Calculated properties

TeSe5 (space group C2, monoclinic) (C2-type order, 17% pairs of dissimilar atoms) was studied in LDA (remark: doubtful: it includes the strain energy of another functional's geometry), where its energy measured from that of the C2 ordering with an unlike-pair fraction of 33% equals 2.868 meV per atom.